formula; system; theory; remark; net reaction energy per atom removed [eV]
6-fold site of α-AlF3(01-12); reaction Al* + 3 F* + C2H6(g) → Al vacancy + AlF2(C2H5)(g) + HF(g) at a top Al atom (originally bonded to 6 F), surface area of 1.92 nm² per cell; RPBE//r2SCAN+rVV10; r2SCAN+rVV10 missed its lab check on which materials etch; 5.06